Simulation summary

tetragonal Hf₃Ru₂Ir (P4/mmm), neutral Hf vacancy defect (next to 8 Ru), 24-atom cell, from the pure elements | BLYP (remark: doubtful: it includes the strain energy of another functional's geometry) | formation energy: 1.99 eV
cubic Cs₃SO₄F (P-43m), neutral O vacancy defect, 36-atom cell | PBEsol | theoretical largest gap near EF: 3.610 eV | theoretical E_LUMO − E_HOMO: 3.610 eV
monoclinic NaTaOCl₄ (C2/m) | r2SCAN+rVV10 | heat of formation: -2.08 eV/atom
hexagonal ScNbC₂(11-20) (P6₃/mmc), 4.8 Å film | PBEsol+DMFT | largest long-lived d-shell local moment in the paramagnetic state: 0.154 μB | largest instantaneous d-shell moment m_inst: 1.687 μB | quasiparticle mass enhancement: 1.057
tetragonal HfZr₃CN₃ (P4mm), neutral Zr on the Hf site, 32-atom cell, from the pure elements | MACE-MPA-0 (machine-learned potential) | formation energy: 0.14 eV
trigonal BaVAsO₆(11-20) (P312), 7.5 Å film | HISS (remark: doubtful: it includes the strain energy of another functional's geometry) | specific surface energy: 0.46 J/m2
HfInSe2 (R3m) | PBEsol | cell volume per atom: 24.0 Å3/atom
CaSi2 (I41/amd) | r2SCAN | a-axis length: 4.262 Å | lattice parameter c: 13.52 Å; vs observed: a = 4.283, c = 13.52 Å (α-ThSi2 type, high-pressure high-temperature synthesised form, X-ray diffraction)
orthorhombic SnGe₂(1 1 0) (Imma), 11.9 Å film, hydrogen-capped | HSE06 | theoretical smallest valence-to-conduction band gap at the same k-point: 1.406 eV
Au8In3 (C2/m), Ag substituting for In (next to 11 Au and 1 In), 1 in 9 | r2SCAN | substitutional energy: 0.16 eV
cubic Y₆In₂N (Fm-3m), Tl-for-In substitution, 1 in 8 | rMS-RPBEl (remark: doubtful) | DOS within ~0.4 eV of EF: 0.740 states/eV per atom
MgPd9Zn2 (P4/mmm), Hg substituting for Zn, 1 in 8 | r2SCAN | substitutional energy: 0.78 eV